Computed values

At the r2SCAN+U level, Mn<sub>2</sub>O<sub>5</sub>Si [Pnnm, No. 58] shows a density of 3.72 g/cm³. At the r2SCAN+rVV10 level, Ca<sub>3</sub>S<sub>4</sub> [P2/m, No. 10] (no spin) shows a density of 2.62 g/cm³ and a cohesive energy of 4.72 eV/atom. According to r2SCAN meta-GGA, LiYVO4 [Cmcm] has a density of 3.98 g/cm³, an energy above competing phases of 109 meV/atom and a cohesive energy of 6.08 eV/atom. At the r2SCAN+rVV10 level, V3As2Se3 [P1] shows a density of 5.60 g/cm³, an energy above competing phases of 126 meV/atom and a cohesive energy of 4.33 eV/atom. At the r2SCAN+rVV10 level, P<sub>2</sub>PtTi<sub>3</sub> [Pmn2<sub>1</sub>, No. 31] shows a density of 7.65 g/cm³, an energy above competing phases of 97 meV/atom, a cohesive energy of 5.80 eV/atom and a states at Fermi level of 0.62 per eV per atom. At the r2SCAN meta-GGA level, NiSiZr [Pnma, No. 62] shows a density of 6.63 g/cm³, an energy above competing phases of -36 meV/atom, a cohesive energy of 5.94 eV/atom and a states at Fermi level of 0.16 per eV per atom. At the r2SCAN+rVV10 level, Au3SbSe4 [P-1] shows a density of 9.03 g/cm³, an energy above competing phases of 60 meV/atom, a cohesive energy of 3.22 eV/atom and a states at Fermi level of 0.07 per eV per atom. According to r2SCAN meta-GGA, Cu<sub>11</sub>O<sub>16</sub>V<sub>4</sub> [P-4m2, No. 115] has a density of 5.35 g/cm³, an energy above competing phases of 39 meV/atom, a cohesive energy of 4.85 eV/atom and a states at Fermi level of 0.32 per eV per atom. According to r2SCAN+rVV10, Bi<sub>2</sub>NbSb [Cm, No. 8] has a density of 8.93 g/cm³, an energy above competing phases of 170 meV/atom, a cohesive energy of 3.68 eV/atom and a states at Fermi level of 0.48 per eV per atom. According to r2SCAN meta-GGA, PtGaAlO5 [Cc] has a density of 7.72 g/cm³ and a cohesive energy of 5.14 eV/atom. According to r2SCAN meta-GGA, CsCl-type LaIn [Pm-3m] has a density of 6.80 g/cm³, an energy above competing phases of 19 meV/atom, a cohesive energy of 3.81 eV/atom and a states at Fermi level of 0.42 per eV per atom. At the r2SCAN+U level, BNiO<sub>2</sub> [I-42d, No. 122] shows a density of 5.28 g/cm³ and an energy above competing phases of 392 meV/atom. According to r2SCAN+rVV10, Mg<sub>3</sub>S<sub>6</sub>Si<sub>2</sub> [P-31c, No. 163] has a density of 2.47 g/cm³ and a cohesive energy of 4.30 eV/atom. At the r2SCAN meta-GGA level, Na<sub>3</sub>Os<sub>5</sub>Pb<sub>2</sub> [P-3m1, No. 164] shows a density of 10.94 g/cm³, an energy above competing phases of 84 meV/atom, a cohesive energy of 4.99 eV/atom and a states at Fermi level of 0.53 per eV per atom. According to r2SCAN meta-GGA, Ba3MoS6 [P1] has a density of 4.11 g/cm³, an energy above competing phases of 69 meV/atom and a cohesive energy of 4.64 eV/atom. At the r2SCAN meta-GGA level, Ni4Si3 [Pmc21] shows a density of 6.64 g/cm³, an energy above competing phases of 17 meV/atom, a cohesive energy of 5.14 eV/atom and a states at Fermi level of 0.33 per eV per atom.